Calculated properties

Compound & Symmetry & Case & Functional & Remark & Work function φ [eV] \\
\hline
Ir$_8$Cu & I4/mmm & (100) facet, 16.2 Å thin film & HSE & - & 4.8 \\
BaMgAu2 & - & (11-20) film, about 14 Å thick (on the ordered crystal's own axes), with Pd for the outermost Au & GGA-PBEsol & - & 3.1 \\
HfGe$_2$ & - & (100)-cut slab, about 8 Å thick, with tin in place of the outermost germanium & r²SCAN & - & 4.5 \\
Sc$_3$Ir$_2$Ga$_4$ & - & (001)-cut slab, ~14 Å thick, indexed on the ordered crystal's axes, outermost Ga replaced by Al & HSE & - & 4.3 \\
CaRuGa$_2$ & R$\bar{3}$m & (11$\bar{2}$0) facet, 10.5 Å thin film & GGA-PBEsol & - & 4.0 \\
cubic Mn$_2$FeGa & - & (110) facet, 6.0 Å thin film & BEEF-vdW & doubtful & 4.7 \\
Ta2Rh3 & Fdd2 & (100) surface, 9.4 Å film & r²SCAN+SOC & - & 4.7 \\
Nb$_2$WTiO$_8$ & Cmmm & (100) facet, 3.4 Å thin film & r²SCAN & - & 5.5 \\
Hf$_4$O & - & (010)-cut slab, ~14 Å thick & rev-vdW-DF2 & - & 3.6 \\
Ti$_2$Ni & I4/mmm & (101) facet, 14.2 Å thin film & r²SCAN & - & 3.1 \\
CaY4Pt5 & - & (101) film, about 10 Å thick ({510} on the underlying cubic axes), with Ni for the outermost Pt & N12 & - & 3.3 \\
Ta3Nb4 & I4/mmm & (110) surface, 11.6 Å film & HSE12s & - & 4.8 \\
Hf$_6$Zr$_2$N & Fm$\bar{3}$m & (111) facet, 15.4 Å thin film & optB88-vdW & - & 4.8 \\
Zr6VGa2 & - & (10-10) film, about 13 Å thick (on the ordered crystal's own axes), with Sn for the outermost Ga & r²SCAN & - & 3.8 \\
TiMo4 & R-3m & (0001) surface, 4.5 Å film & optB86b-vdW & - & 3.9 \\
MgMnAu$_2$ & - & (110)-cut slab, about 9 Å thick, with cadmium in place of the outermost magnesium & HSE & doubtful & 4.4 \\
MnSbTe & - & neutral antisite tellurium on the antimony sublattice ($\mathrm{Te_{Sb}}$) in a sheet, simulation box of 36 atoms & GGA-PBEsol & doubtful & 4.4 \\
La$_3$MnGa$_3$Ge$_2$ & P$\bar{6}$2m & (10$\bar{1}$0) facet, 18.7 Å thin film & HSE & not the ground state; doubtful & 2.6 \\
SrIrIn$_2$ & - & (001)-cut slab, about 8 Å thick, with aluminum in place of the outermost indium & HSEsol & doubtful: this k-mesh is coarse for a metal & 3.7 \\
InBiS$_2$ & - & (100)-cut slab, film thickness ~12 Å, plane indexed on the ordered lattice & GGA-PBEsol & doubtful & 4.5 \\
Sr$_3$RhIn$_3$Sn$_2$ & P$\bar{6}$2m & (10$\bar{1}$0) facet, 20.0 Å thin film & GGA-PBEsol & - & 3.2 \\
GaAlGe & F$\bar{4}$3m & (110) facet, 8.8 Å thin film & GGA-PBEsol & doubtful & 4.4 \\
Mg2ScZn & P4mm & (110) surface, 17.8 Å film & r²SCAN-L & - & 3.5 \\
Fe4Zn3 & - & (001) film, about 10 Å thick ({100} on the underlying cubic axes) & GGA-PBEsol & - & 4.0 \\
SrMgAg$_5$ & I$\bar{4}$m2 & (100) facet, 10.8 Å thin film & MS-B86bl & - & 3.7 \\
CeCoSb2 & P4/nmm & (100) surface, 8.6 Å film & GGA-PBEsol & - & 3.9 \\
SrPtZn & P$\bar{6}$m2 & (11$\bar{2}$0) facet, 8.6 Å thin film & optB88-vdW & - & 3.4 \\
SrAu$_2$Ge$_2$ & P4/nmm & (110) facet, 8.9 Å thin film & HSE & - & 3.9 \\
LaRh$_2$CoGa$_4$ & R$\bar{3}$m & (11$\bar{2}$0) facet, 8.3 Å thin film & HSE & - & 4.0 \\
HfTaW$_2$Si$_2$ & Fmm2 & (110) facet, 8.7 Å thin film & HSE & - & 4.0 \\
HfTaGaC & P$\bar{3}$m1 & (10$\bar{1}$0) facet, 13.7 Å thin film & HSE12s & - & 4.0 \\
Cu$_8$Sn & I4/mmm & (001) facet, 7.4 Å thin film & EV93 & doubtful: the k-mesh, or the interpolation on it, may be too coarse & 3.9 \\